Calculated properties

Q: What does PET-OMat-S (machine-learned potential) give for Li2NiIn [F-43m]?
A: The average volume per atom is 14.8 Å3/atom.

Q: What does BEEF-vdW give for Sn4Si9C [Cm] (uniaxial strain ∥ [001]: -0.8%)?
A: The average volume per atom is 22.1 Å3/atom.

Q: What does PET-OMat-S (machine-learned potential) give for La4Au3Ge [Pmm2]?
A: The average volume per atom is 28.0 Å3/atom.

Q: What does LDA give for Sn2CdO2I2 [C2/m]?
A: The average volume per atom is 23.2 Å3/atom.

Task: estimate the r2SCAN result for Mg2Hg5STe6 [Cm] (remark: doubtful: two programs disagree under PBEsol).
Answer: average volume per atom 33.4 Å3/atom

Task: estimate the HSE06 result for In4Al2P5As [P3m1] (under biaxial strain of +1.6% in the (0001) plane).
Answer: average volume per atom 24.8 Å3/atom

Q: What does OFR2 give for LaCo2B2 [I4/mmm]?
A: The average volume per atom is 13.0 Å3/atom.

Task: estimate the SevenNet-0 (machine-learned potential) result for Ti3Au5 [P4/mmm].
Answer: average volume per atom 17.3 Å3/atom